Calculated properties

Compound	Symmetry	Functional	Volume [Å³/atom]
CdZnTe2	P3m1	DFT (PBEsol)	31